{"compound": "ZnRb2GeTe4", "space_group": "I-42m", "method": "optB86b-vdW", "formation energy [eV per atom]": -0.61}